Simulation summary

LiBeN(001) slab (P2_1/c, #14), film 4.7 angstroms in thickness / PBEsol+D3(BJ) / ionisation energy: 5.01 eV
Sc2GaAlN4(010) slab (C2/m, #12), film 4.6 angstroms in thickness / hybrid DFT (HSE06) / ionisation energy: 4.24 eV
BaBi2F12 (P-1), sheet, 2 layers / r2SCAN+D3(BJ) / ionisation energy: 11.09 eV
HgPtCl6 (C2/m, #12), 2D form, 3L / HSE06+D3 / ionisation energy: 7.66 eV
MgPb6S7 (C2/m), (001) surface, 9.1 Å film / HSEsol / ionisation energy: 5.01 eV
CsMgTlCl6(11-20) slab (P312, #149), film 13.3 angstroms in thickness / hybrid DFT (HSE06) / ionisation energy: 8.02 eV
MgCdSSe(11-20) slab (P3m1, #156), film 10.4 angstroms in thickness / DFT (r2SCAN) / ionisation energy: 6.43 eV
Mo2S2SeTe, 2D form / mTASK (remark: doubtful) / ionisation energy: 4.96 eV
Cd2ZnSe3 (Imm2), (010) surface, 12.6 Å film / hybrid DFT (HSE06) / ionisation energy: 6.17 eV
Mg2NF(110) slab (I4_1/amd, #141), film 8.9 angstroms in thickness / r2SCAN+D3(BJ) / ionisation energy: 4.21 eV
gallium tantalate(100) slab (C2/m, #12), film 18.0 angstroms in thickness / mTASK / ionisation energy: 4.34 eV
BaScAuS3(010) slab (P2_1/m, #11), film 9.8 angstroms in thickness / DFT (r2SCAN) / ionisation energy: 5.09 eV
SrScCuTe3(010) slab (P2_1/m, #11), film 8.4 angstroms in thickness / HSEsol / ionisation energy: 5.34 eV
KNa2VSe4, (100) film, about 11 Å thick (on the ordered crystal's own axes), with S for the outermost Se / MS1 / ionisation energy: 5.75 eV
AgSbS2 (P4mm), (100) surface, 11.0 Å film / hybrid DFT (HSE06) / ionisation energy: 5.26 eV
MgZn2S2Se(100) slab (Imm2, #44), film 3.9 angstroms in thickness / DFT (r2SCAN) / ionisation energy: 6.38 eV
BeTl2SiTe4, (100)-oriented slab, ca. 8 Å thick, in the ordered crystal's own setting / BEEF-vdW / ionisation energy: 5.50 eV
ZrNH(110) slab (F-43m, #216), film 5.3 angstroms in thickness / DFT-PBEsol / ionisation energy: 4.47 eV
Ca2BiF(001) slab (P2_1/c, #14), film 10.3 angstroms in thickness / BEEF-vdW / ionisation energy: 4.29 eV
Ga3PAs2 (C2), (100) surface, 17.8 Å film / MS0 / ionisation energy: 5.20 eV
rubidium hexabromotellurate(101) slab (I4/m, #87), film 18.6 angstroms in thickness / DFT (r2SCAN) / ionisation energy: 6.24 eV
ruthenium(III) iodide (P-31m, #162), 2D form, 2L / HSE06+D3(BJ) / ionisation energy: 5.88 eV
Ca2MgO3 (P-3m1), (11-20) surface, 9.7 Å film / sX-LDA / ionisation energy: 4.92 eV
PbMn2Cl6(11-20) slab (P-31m, #162), film 12.9 angstroms in thickness / HISS / ionisation energy: 7.86 eV